DFT results

When chlorine ad-atom on a free-standing GaTe sheet one layer thick is calculated with rev-vdW-DF2 (remark: such values missed their lab check), the (0/+) charge transition level above the VBM is 0.29 eV, the (0/+) charge transition level below the CBM is 1.16 eV, the charge-state transition energy E(+1/0) on the absolute vacuum scale is -5.21 eV, the (-/0) charge transition level above the VBM is 0.64 eV, the (-/0) charge transition level below the CBM is 0.81 eV and the charge-state transition energy E(0/-1) on the absolute vacuum scale is -4.85 eV.